DFT results

Calculations on Ge31Sb36Se33 glass (at.%) with r²SCAN+rVV10 (remark: a learned potential made the glass; this method failed its lab check; its conductivities tend to be low) yield a Allen-Feldman thermal conductivity (600 K) of 0.175 W/(m K).
Calculations on amorphous Si45C22H22N11 at 2.372 g/cm³ with r²SCAN+rVV10 (remark: a learned potential made the glass; this method failed its lab check; its conductivities tend to be low) yield a Allen-Feldman thermal conductivity (100 K) of 0.375 W/(m K), a Allen-Feldman thermal conductivity (150 K) of 0.559 W/(m K), a Allen-Feldman thermal conductivity (200 K) of 0.687 W/(m K), a Allen-Feldman thermal conductivity (250 K) of 0.776 W/(m K), a Allen-Feldman thermal conductivity (400 K) of 0.922 W/(m K) and a Allen-Feldman thermal conductivity (500 K) of 0.969 W/(m K).
Calculations on amorphous Si67Li33 oxide with r²SCAN+rVV10 (remark: a learned potential made the glass; this method failed its lab check; its conductivities tend to be low) yield a Allen-Feldman thermal conductivity (600 K) of 1.23 W/(m K).
Calculations on (La2O3)0.325(TiO2)0.305(ZrO2)0.212(HfO2)0.159 glass with r²SCAN+rVV10 (remark: a learned potential made the glass; this method failed its lab check; its conductivities tend to be low) yield a Allen-Feldman thermal conductivity (600 K) of 0.921 W/(m K).
Calculations on amorphous Al46Pb23Ge16Zr15 oxide with r²SCAN+rVV10 (remark: a learned potential made the glass; this method failed its lab check; its conductivities tend to be low) yield a Allen-Feldman thermal conductivity (100 K) of 0.328 W/(m K), a Allen-Feldman thermal conductivity (150 K) of 0.463 W/(m K), a Allen-Feldman thermal conductivity (200 K) of 0.558 W/(m K), a Allen-Feldman thermal conductivity (250 K) of 0.626 W/(m K), a Allen-Feldman thermal conductivity (400 K) of 0.738 W/(m K) and a Allen-Feldman thermal conductivity (500 K) of 0.774 W/(m K).
Calculations on (Al2O3)0.538(SrO)0.462 glass with r²SCAN+rVV10 (remark: a learned potential made the glass; this method failed its lab check; its conductivities tend to be low) yield a Allen-Feldman thermal conductivity (100 K) of 0.425 W/(m K), a Allen-Feldman thermal conductivity (150 K) of 0.610 W/(m K), a Allen-Feldman thermal conductivity (200 K) of 0.743 W/(m K), a Allen-Feldman thermal conductivity (250 K) of 0.838 W/(m K), a Allen-Feldman thermal conductivity (400 K) of 0.997 W/(m K) and a Allen-Feldman thermal conductivity (500 K) of 1.05 W/(m K).
Calculations on amorphous In67Ga33 oxide with r²SCAN+rVV10 (remark: a learned potential made the glass; this method failed its lab check; its conductivities tend to be low) yield a Allen-Feldman thermal conductivity (600 K) of 0.852 W/(m K).
Calculations on (Al2O3)0.84(Nb2O5)0.16 glass with r²SCAN+rVV10 (remark: a learned potential made the glass; this method failed its lab check; its conductivities tend to be low) yield a Allen-Feldman thermal conductivity (600 K) of 1.66 W/(m K).
Calculations on (Al2O3)0.336(B2O3)0.303(MgO)0.361 glass with r²SCAN+rVV10 (remark: a learned potential made the glass; this method failed its lab check; its conductivities tend to be low) yield a Allen-Feldman thermal conductivity (100 K) of 0.476 W/(m K), a Allen-Feldman thermal conductivity (150 K) of 0.699 W/(m K), a Allen-Feldman thermal conductivity (200 K) of 0.859 W/(m K), a Allen-Feldman thermal conductivity (250 K) of 0.972 W/(m K), a Allen-Feldman thermal conductivity (400 K) of 1.16 W/(m K) and a Allen-Feldman thermal conductivity (500 K) of 1.22 W/(m K).
Calculations on Si0.82Al0.18O0.378N1.021 glass with r²SCAN+rVV10 (remark: a learned potential made the glass; this method failed its lab check; its conductivities tend to be low) yield a Allen-Feldman thermal conductivity (600 K) of 1.65 W/(m K).
With r²SCAN+rVV10, we obtain for (ZrO2)0.67(TiO2)0.33 glass (remark: a learned potential made the glass; this method failed its lab check; its conductivities tend to be low) a Allen-Feldman thermal conductivity (600 K) of 1.27 W/(m K).
With r²SCAN+rVV10, we obtain for amorphous Si51Y25La18Zr6 oxide (remark: a learned potential made the glass; this method failed its lab check; its conductivities tend to be low) a Allen-Feldman thermal conductivity (100 K) of 0.380 W/(m K), a Allen-Feldman thermal conductivity (150 K) of 0.504 W/(m K), a Allen-Feldman thermal conductivity (200 K) of 0.587 W/(m K), a Allen-Feldman thermal conductivity (250 K) of 0.645 W/(m K), a Allen-Feldman thermal conductivity (400 K) of 0.744 W/(m K) and a Allen-Feldman thermal conductivity (500 K) of 0.778 W/(m K).